First-principles data

Compound	Space group	Method	Shear modulus (Hill average) [GPa]	Young's modulus (Hill average) [GPa]	Poisson's ratio (Hill average)	Longitudinal speed of sound in a polycrystal [km/s]	Transverse speed of sound in a polycrystal [km/s]	Elastic Debye temperature [K]
Ta₂IrCo₃Ni₂	Cmmm, #65	MACE-MPA-0 (machine-learned potential)	134.7	345.7	0.283	5.697	3.134	444.1